Calculated properties

vdW-DF-cx run on 1T-PtSe₂ [#164], 2D sheet, 1-layer finished: CBM depth below vacuum = 4.45 eV
GGA-PBEsol run on C1 Li1 N1 S1 [#186], O replacing N (O_N), x_O = 12.5% finished: cell spin magnetic moment = 1 μB, largest on-site spin moment = 0.161 μB
LDA run on InGaSe2 [P63mc], sheet, 4 layers finished: computed minimum direct band gap = 0.524 eV
PBE0 run on Ag4 Bi1 Na2 Nb1 Te8 [#38] (remark: doubtful: it includes the strain energy of another functional's geometry) finished: mixing enthalpy with respect to I4̄2m NaAg₂NbTe₄ and I4̄2m NaAg₂BiTe₄ = 5.092 meV per atom
GGA-PBE run on Al2 As1 In1 P2 [#44], Sn replacing In (Sn_In), on 1 of 5 sublattice sites finished: computed maximum gap around the Fermi energy = 1.085 eV, computed occupied-unoccupied gap = 0.000 eV
LDA run on MnP-type WP [Pnma] finished: density of electronic states g(E) within roughly 0.2 eV on either side of the Fermi level = 0.398 states/eV per atom
PET-OMAD-S (machine-learned potential) run on SnSiO4 [P-421m], (100) surface, 8.9 Å film finished: γ_surf = 1.07 J/m2
MACE-MPA-0 (machine-learned potential) run on Y2Sc4AlInN8 [Fmmm] finished: average volume per atom = 12.2 Å³ per atom